Q: What does r²SCAN give for tungsten trioxide (space group Cmcm) (sheared by +3% between the [001] and [100] axes)?
A: The strain energy Es is 2.736 meV/atom and the tangential stress is 2.082 GPa.

Task: estimate the GGA-PBEsol result for TiO2 (space group Fd-3m).
Answer: relative energy E_rel (reference: P3121 structure) -8.32 meV/atom

Task: estimate the GGA-PBE result for Mg3Zn2O5 (space group Immm).
Answer: theoretical lowest direct band-gap energy E_dir 3.047 eV

Q: What does PBEsol+D3 give for ZnHgSeTe (space group Pmm2)?
A: The theoretical bandgap is 0.00 eV.